First-principles data

According to PBEsol on HSE06 geometries, the Ti-Cl pair (Ti_Si–Cl_C) in 4H-silicon carbide (P6₃mc) (4H polytype, charge -1, spin 1, on the quasi-cubic site of C and the quasi-cubic site of Si, about Cs symmetry, nucleus: Cl with 2 Si at 2.22 Å and 1 Ti at 2.37 Å, part of the defect, 2.37 Å from the atom with the most spin) (remark: the isotropic part lacks core polarization; in a test radical the isotropic part was over 25% off the all-electron value) has a ³⁵Cl isotropic HFCC of 1.99 MHz and an axial part b of the chlorine-35 hyperfine interaction (where A∥ = a + 2b) of 0.23 MHz.
At the DFT-HSE06 level, the Y-Cl pair (Y_Al–Cl_O) in alpha-alumina (charge +2, spin 1/2, about C1 symmetry, nucleus: Cl with 3 Al at 2.15 to 2.25 Å and 1 Y at 2.55 Å, part of the defect, 6.12 Å from the atom with the most spin) (remark: the isotropic part lacks core polarization; in a test radical the isotropic part was over 25% off the all-electron value) shows a ³⁵Cl isotropic HFCC of 0.50 MHz and an axial part b of the chlorine-35 hyperfine interaction (where A∥ = a + 2b) of 0.55 MHz.
According to PBEsol on HSE06 geometries, the N-Cl pair (N_O–Cl_O) in beta-gallium oxide (C2/m) (charge +1, spin 1/2, on the O site with 3 Ga at a mean 1.91 Å and the O site with 3 Ga at a mean 1.87 Å, about C1 symmetry, nucleus: Cl with 3 Ga at 2.28 to 2.41 Å, part of the defect, 3.15 Å from the atom with the most spin) (remark: the isotropic part lacks core polarization; in a test radical the isotropic part was over 25% off the all-electron value) has a ³⁵Cl isotropic HFCC of -0.56 MHz and an axial part b of the chlorine-35 hyperfine interaction (where A∥ = a + 2b) of 1.63 MHz.